Calculated properties

| compound | space group | system | method | remark | principal ¹⁷O hyperfine value (smallest in size) [MHz] | principal ¹⁷O hyperfine value (middle in size) [MHz] | principal ¹⁷O hyperfine value (largest in size) [MHz] | core-polarization part of the isotropic ¹⁷O hyperfine coupling [MHz] |
|---|---|---|---|---|---|---|---|---|
| alpha-quartz silica | No. 154 | Ge_Si-V_O pair, charge +1, spin 1/2, about C1 symmetry, nucleus: O with 2 Si at 1.61 Å, 4.28 Å from the atom with the most spin | HSE06 | this charge is never the stable one | -4.43 | -4.47 | -6.41 | 0.35 |